We ran r2SCAN+D4 on the silver selenide Ag2Se (No. 57) and found that its E_compound − E_competing phases is 16 meV atom⁻¹.
We ran r2SCAN on the manganese chromium vanadium sulfide MnCrVS3 (No. 9) and found that its E_compound − E_competing phases is 51 meV atom⁻¹.
When the mercury gold tin selenide HgAu2SnSe4 (No. 23) is calculated with r2SCAN+rVV10, the E_compound − E_competing phases is 46 meV atom⁻¹.
When the cadmium selenide CdSe (No. 225) is calculated with r2SCAN+rVV10, the E_compound − E_competing phases is 58 meV atom⁻¹.